Computed values

Within PBEsol, Pb at the Ag position in CsAgO (I4/mmm, no. 139) (25% Pb) is found to have a net spin magnetization integrated over the cell of 1 μB and a maximum atom-resolved spin moment of 0.198 μB.
LiSbF2Br2 (Pmn21, no. 31) was studied in PBEsol, where its lattice parameter a equals 3.903 Å, its cell parameter along the b axis equals 6.746 Å, its c-axis lattice parameter equals 9.130 Å, its crystallographic density D_x equals 4.511 g/cm³, its average nearest-neighbor distance ⟨d_NN⟩ equals 2.231 Å and its minimum interatomic distance equals 1.949 Å.
A 2D sheet of rhombohedral WS2 (3 layers) was studied in PBE+D3(BJ), where its energy of cleavage equals 0.58 J/m².
Sr at the Ba position in 2H-BaCoO3 (16.7% Sr) was studied in r²SCAN, where its lattice parameter a equals 5.617 Å, its c-axis lattice parameter equals 4.702 Å, its doped-site bond distance d_avg, averaged over the 12 nearest neighbours equals 2.852 Å and its volume change per atom equals -1.483 %.